| Compound | Symmetry | Case | Theory | Ionization energy [eV] |
|---|---|---|---|---|
| CsSnBi(10-10) surface | P63mc | 4.0 Å film | HSE06 | 4.1 |